First-principles data

[HSE06 hybrid DFT] Li₂BaGeO₄ (I4̄2m, tetragonal): volume = 13.0 Å³ per atom